DFT results

## SrLiCuO2 (Imma), (1,1) superlattice
MACE-MPA-0 (machine-learned potential) results
cell volume per atom: 14.5 Å³ per atom

## Cu3Al (Pmmn)
r2SCAN results
density of states within about 0.4 eV of the Fermi energy: 0.293 states/eV per atom

## Sc2IrNi (Fm-3m)
HSE06 results
calculated band gap: 0.00 eV

## wolframite-type MgWO4 (P2/c)
r2SCAN results
CBM effective mass: 2.25 m_e

## ZrNb2N (P4/nmm)
MS-PBEl results
density of states within about 0.4 eV of the Fermi energy: 0.753 states/eV per atom

## InSb2Se, sheet
PET-MAD-S 1.6 (machine-learned potential) results
remark: doubtful: it includes the strain energy of another functional's geometry
heat of formation: -0.21 eV atom⁻¹

## Sc2InAlN4 (Pm)
r2SCAN results
remark: doubtful
orientationally averaged effective hole mass (harmonic average): 1.071 m_e

## CuAgAs2S2 (Pmc21), (1,1) superlattice
r2SCAN results
heat of formation: -0.18 eV atom⁻¹